DFT results

1. ordered NiGa0.5Al0.5 (P6_3/mmc): r2SCAN meta-GGA formation energy -0.47 eV per atom